Calculated properties

| Crystal | Space group | System | Functional | Remark | Result |
|---|---|---|---|---|---|
| Al1 N1 Ti2 | P6_3/mmc, No. 194 | fluorine trapped by the aluminum vacancy, F adjacent to 3 Ti | r2SCAN meta-GGA | - | shortest F-Ti interatomic distance 2.06 Å; distance from F to the nearest ideal Al lattice site (vacant) 1.14 Å |
| (101) surface of α-cristobalite SiO2 with a single-silanol density of 4.9 nm⁻² | - | etch step (*CH2)SiF3 + HCl(g) → *CH3 + SiClF3(g) (HCl breaking the last Si-C back bond), computational cell spanning 1.63 nm² in the surface plane | rev-vdW-DF2//r2SCAN+rVV10 | r2SCAN+rVV10 missed its lab check on barriers | activation barrier relative to the adsorbed reactants 2.05 eV; energy of the transition state with respect to the infinitely separated reactants 1.62 eV; ΔE‡_rev (adsorbed products → TS) 2.30 eV |
| reaction Si3H8* → SiH3SiH2* + SiH3* on Ru/Si-terminated CsCl-type RuSi(110) precovered with 7.2 Cl per nm² | - | 0.97 nm² of surface per periodic cell | rev-vdW-DF2 | this method missed its lab check on clean surfaces' barriers; the surface itself rearranges; the layer rearranges into a higher form than its reference, and a lower one may exist; the clean surface was searched harder than the layer; only an estimate, as no saddle converged | transition-state energy relative to that on the clean surface, both referenced to the gas phase 1.19 eV |
| reaction CoCp2(g) + 10 O2(g) → Co(s) + 10 CO2(g) + 5 H2(g) | - | - | ωB97M(2) with measured sublimation enthalpies | the same calculation in ωB97M-V missed its lab check | enthalpy of reaction at 298 K -41.93 eV |
| alpha-Al2O3 | - | Ta replacing Al, total spin moment of 3 μB in the -1 charge state and 2 μB in the -2 charge state | HISS | one vibration describes it poorly; such barriers missed their lab check, and real ones can be far lower | classical e⁻ capture barrier (CCD curve crossing, q_initial = -1) 0.94 eV |
| single V adatom on uncoated GaN(10-10) | - | - | DFT (PBEsol) | the same calculation in r2SCAN+rVV10 missed its lab check on barriers; the adatom is metastable, as it's lower once it enters or rearranges the surface; assumes that the spin changes freely along the path; functionals disagree on its spin | lowest hopping diffusion barrier 0.883 eV; surface migration energy by the hopping mechanism, second easiest direction 2.546 eV |
| H-occupied O vacancy in amorphous Sn-Zn oxide with Sn:Zn = 1:1 | - | averaged across sites | HSE06 (relaxed in HSE06) + transition-state theory with r2SCAN prefactors | a learned potential made the glass; not checked against measurements; only 4 of 12 sites gave a value | log10 of the hop rate (s⁻¹) for the lowest-barrier H jump between metal atoms, charge state +1, 100 °C -2.1; log10 of the hop rate (s⁻¹) for the lowest-barrier H jump between metal atoms, charge state +1, 250 °C 2.2; log10 of the hop rate (s⁻¹) for the lowest-barrier H jump between metal atoms, charge state +1, 400 °C 4.6 |
| 4H-SiC | P6_3mc, No. 186 | Cl replacing C, polytype 4H, site C_h, q = -1, carrier scattering excluded, direction-averaged | HSE06 (partly with r2SCAN force constants) + T-matrix and Boltzmann transport | the same calculation in r2SCAN missed its lab check on dopants that give free carriers; the defect's scattering is probably a little low; from a small supercell, whose images affect the defect strongly | k_L (300 K, defect conc. 1e17 cm⁻³) 470 W/mK; phonon thermal conductivity at room temperature and a defect density of 1 × 10¹⁸ cm⁻³ 459 W/mK; lattice thermal conductivity (LTC) with 1 × 10^19 defects/cm^3 at room temperature 386 W/mK; lattice thermal conductivity at room temperature for a defect concentration of 1 × 10²⁰ cm⁻³ 227 W/mK; κ_L at room temperature with 1 × 10²¹ defects/cm³ 107 W/mK |
| breaking of the Mo-O bond in a cluster model of MoO3, MoO2(OH)-OMoO2OH, on reaction with OH⁻ in the aqueous phase | - | 6 extra explicit H2O, [etchant] = 1 M, hydrolysis pathway | r2SCAN-D4/SMD//B3LYP-D4 | this method missed its lab check; the change with temperature is unreliable; the metal has fewer neighbors than in many solids, so may react far more easily than its film; the metal may hold too few waters; ωB97M-V's barriers on metals are below measured ones; forms with a further bridge, which can be much lower, were left out | log10 of the reaction rate per bond in 1/s from the Eyring equation at 80 °C with 1 M etchant 8.6 |
| gas-phase reaction RuF5 + HCl → RuClF4 + HF | - | - | transition-state theory with Eckart tunneling on PW6B95-D3(BJ)//ωB97X-D3(BJ) | the same calculation in ωB97M-V missed its lab check on rates; in ωB97M-V at 300 °C it's limited by collisions, so only an upper bound; overstated, as the saddle lies below the reactants | log10 of the bimolecular rate constant in cm³/(molecule·s) at 100 °C (high-pressure limit) -9.4; log10 of the bimolecular rate constant in cm³/(molecule·s) at 200 °C (high-pressure limit) -9.4; log10 of the bimolecular rate constant in cm³/(molecule·s) at 300 °C (high-pressure limit) -9.5; log10 of the bimolecular rate constant in cm³/(molecule·s) at 400 °C (high-pressure limit) -9.7 |
| aqueous oxidation of the SiHF-Si back bond at an edge site of an H-capped Si10 cluster modelling silicon (100), by peracetic acid with HF | - | single-step oxidation, alternative to the lowest path found, 3 added explicit waters, 1 M preassembled etchant | ωB97M-V/C-PCM//B3LYP-D4 | this method missed its lab check | effective activation Gibbs energy at 25 °C (maximum rise above the lowest preceding minimum, reactants included) 91.5 kJ/mol |
| initially adsorbate-free hexagonal La2O3(0001) bearing 7.5 adsorbed HCl per nm² | - | simulation cell with a 1.20 nm² cross-section parallel to the surface | RPBE//r2SCAN+rVV10 | a rebuilt layer, which a real surface needn't reach | shift of the vacuum level from the unmodified surface, relative to the potential deep in the slab 0.80 eV |
| hydroxylated m-HfO2(-111) surface (OH coverage: 2.3 nm⁻² terminal, 2.3 nm⁻² bridging) | - | band of the Hf-O stretch of O bonded to Hf and Si (one mode per cell) at the reacting site after the step O-H* + SiMe3Cl → O-SiMe3* + HCl, cell covering 1.3 square nanometres | DFT (PBEsol) | not checked against measurements; the product may have lower forms; less sure, as it couples to atoms that were held; rough, from few k-points | infrared intensity per cell, sum of the two in-plane polarizations 57 km/mol |
| cubic BN | - | Cl replacing N, neutral defects at 1e20 cm⁻³ | PBEsol (partly with r2SCAN force constants) + T-matrix and Boltzmann transport | the same calculation in r2SCAN missed its lab check; from a small supercell, whose images affect the defect strongly | phonon thermal conductivity at room temperature with mean free paths limited to 20 nm by boundary scattering 51.1 W/mK; phonon thermal conductivity at room temperature with mean free paths limited to 100 nm by boundary scattering 111 W/mK; phonon thermal conductivity at room temperature with mean free paths limited to 1000 nm by boundary scattering 201 W/mK |
| reaction HCl* → Cl* + H* on Si-terminated NbSi2(10-12) precovered with 5.2 Cl per nm² | - | 1.53 nm² of surface per periodic cell | rev-vdW-DF2 | not checked against measurements | reaction energy at infinite separation of the adsorbed species -1.02 eV |
| amorphous InZnO_x (In/Zn = 5/1) | - | In atom (with a share of the trapped electrons; neighbours O at 2.07, 2.15, 2.23 and 2.62 Å; H at 2.18 Å; nearest metal In at 2.97 Å; 1.72 Å from the defect) at an O vacancy holding one H (charge -1; as H on metal; the missing O was bonded to 4 In; nearest metals In at 1.7 Å, In at 2.4 Å, In at 2.4 Å, In at 2.8 Å and Zn at 3.4 Å) | r2SCAN ΔSCF | not checked against measurements; a learned potential made the glass; metals trap two of the electrons, and in HSE06 such forms are almost never as stable as charge +1; without the cell's charged background, about 0.2 eV higher per unit of positive charge | In 3d core-level shift (CLS) from the mean In binding energy in the pristine film -0.22 eV |
| Si vacancy near the interface of a Hf0.5Zr0.5O2/SiO2 stack on Si(001) | - | Si region, 7.2 Å from its upper (001) boundary with SiO2 (interface no. 1), 4 Si in the site's first coordination shell | HISS | one site in one model; the defect moves or rebonds away from this site; the same calculation in HSE06 missed its lab check | (-1/-2) charge transition level above the Si VBM 1.34 eV |
| reaction Ni(CH3N(CH3)CH2C(CH3)O)(dmap)* → Ni(dmap)* + CH3N(CH3)CH2C(CH3)O* on Ni(111) | - | dmap: 1-dimethylamino-2-propoxide | r2SCAN+rVV10//rev-vdW-DF2 | the same calculation in rev-vdW-DF2 missed its lab check; no saddle was found on the path | E_a along the proposed path (from the adsorbed reactant) 0.53 eV |
| amorphous InGaO_x (In/Ga = 1/2) | - | O atom (bonded to 2 In and 1 Ga; 3.03 Å from the defect) at interstitial H (charge -1; as H on metal; nearest metals Ga at 1.6 Å, In at 2.5 Å, Ga at 2.7 Å, Ga at 2.8 Å and In at 3.5 Å) | HSE06 on r2SCAN geometries | such values missed their lab check; a learned potential made the glass; usually not the lowest form at this charge; includes a lasting rearrangement of the glass | nuclear quadrupole coupling constant C_Q of ¹⁷O 4.19 MHz |
| beta-Ga2O3 | - | Mn replacing Ga, six-fold coordinated Ga site, neutral charge, 4 unpaired e⁻, 1e20 defects per cm³, 300 K, relaxation time approx. | r2SCAN + T-matrix and Boltzmann transport | this method missed its lab check; leaves out scattering by the defect's spin or reorientation | vibrational frequency below which modes carry 50% of the phonon heat flux 2.2 THz; phonon mean free path at 50% cumulative thermal conductivity 78 nm |
| elementary step Rh(acac)3* + O* → Rh(acac)2* + CH3C(O)2CHC(CH3)O* (acac = acetylacetonate) on Rh(100) | - | acac: acetylacetonate | optB88-vdW//rev-vdW-DF2 | the same calculation in rev-vdW-DF2 missed its lab check; the path may rise further; only an estimate, as no saddle converged | energy barrier measured from the isolated adsorbed reactants 0.81 eV |
| amorphous GaZnO_x (Ga/Zn = 2/1) | - | Ga atom (bonded to 4 O; 2.94 Å from the defect) at an O vacancy (charge 0; the missing O was bonded to 2 Ga and 1 Zn; nearest metals Ga at 1.5 Å, Ga at 1.5 Å, Zn at 2.3 Å, Ga at 2.9 Å and Ga at 3.3 Å) | r2SCAN meta-GGA | not checked against measurements; a learned potential made the glass; with the core hole its sign may differ | initial-state Ga 1s core-level binding energy shift relative to the Ga average in the defect-free film 0.04 eV; initial-state ΔBE(Ga 1s) vs. the same atom without the defect 0.00 eV |
| intermediate of the gas-phase reaction Al(CH3CH(CH3)O)(CH3)2 + Si(OH)3(Si(OH)3) → Al(CH3CH(CH3)O)(Si(OH)3)(CH3) + Si(OH)3(CH3) | - | singlet, whose only reacting bonds are the old Si-Si and the new Si-C; second reactant: a molecular model of an oxygen vacancy, which is an Si-Si bond; surface modeled: silica | PW6B95-D3(BJ)//ωB97X-D3(BJ) | not checked against measurements | H − H(separated reactants) at 298 K -127.6 kJ/mol |
| gaseous Zr(NHMe)(NMe2)3 | - | name: tris(dimethylamido)(methylamido)zirconium | binary-encounter-Bethe (BEB) theory on Hartree-Fock orbitals with an ωB97M-V threshold | not checked against measurements | total electron impact ionisation cross-section at 8 eV 0.119 Å²; total electron impact ionisation cross-section at 10 eV 0.846 Å²; total electron impact ionisation cross-section at 12 eV 2.10 Å²; total electron impact ionisation cross-section at 15 eV 4.85 Å²; total electron impact ionisation cross-section at 20 eV 11.6 Å²; total electron impact ionisation cross-section at 30 eV 22.0 Å² |